Computed values

According to PET-MAD-S 1.6 (machine-learned potential), TaNbC(11-20) surface in P3m1 (4.7 Å slab) has an E_surf of 3.50 J m⁻². According to DFT (PBE), GeZrO4(1 0 0) surface in Cmmm (6.5 Å slab) (remark: doubtful: it includes the strain energy of another functional's geometry) has an E_surf of 0.51 J m⁻². According to DFT (PBE), the (001) surface of InTe in Fm-3m (15.4 Å film) (remark: doubtful: it includes the strain energy of another functional's geometry) has an E_surf of 0.11 J m⁻². At the DFT (PBE) level, the (001) surface of rock-salt ScN in Fm-3m (11.3 Å film) shows an E_surf of 1.17 J m⁻². According to rigid-ion Morse (force field), Al4GeO8(0 0 1) surface in C2/m (7.6 Å slab) has an E_surf of 2.21 J m⁻². At the PET-MAD-S 1.6+D3(BJ) (machine-learned potential) level, the (11-20) surface of KBiS2 in R-3m (8.2 Å film) shows an E_surf of 0.46 J m⁻². According to MACE-MPA-0 (machine-learned potential), TiWTaC3(11-20) surface in P3m1 (9.2 Å slab) has an E_surf of 2.65 J m⁻². At the PET-OMat-S (machine-learned potential) level, the (11-20) surface of Na2PtC2 in P-3m1 (6.8 Å film) shows an E_surf of 0.41 J m⁻². According to DFT-LDA, the (110) surface of HfTi2N2O in I4mm (8.6 Å film) has an E_surf of 1.51 J m⁻². According to DFT (PBEsol), ordered Mg0.25Zn0.75O(0 1 0) surface in Cm (4.9 Å slab) has an E_surf of 1.19 J m⁻². At the SevenNet-0 (machine-learned potential) level, KCaCO3F(11-20) surface in P-6m2 (5.2 Å slab) shows an E_surf of 0.42 J m⁻². According to MACE-MPA-0 (machine-learned potential), the (110) surface of CoNi3B2 in Fmm2 (7.3 Å film) has an E_surf of 2.82 J m⁻². At the DFT (PBE) level, RuNiGe2(0 0 1) surface in P21 (9.5 Å slab) (remark: doubtful: it includes the strain energy of another functional's geometry) shows an E_surf of 1.80 J m⁻². According to DFT (PBE), Ti3HfCN3(11-20) surface in R3m (6.2 Å slab) has an E_surf of 2.80 J m⁻². At the MACE-MPA-0 (machine-learned potential) level, CsCl-type ruthenium aluminide(1 1 0) surface (6.4 Å slab) shows an E_surf of 2.27 J m⁻². According to SevenNet-l3i5 (machine-learned potential), SiHfO4(1 0 0) surface in P4/nbm (7.5 Å slab) has an E_surf of 0.76 J m⁻².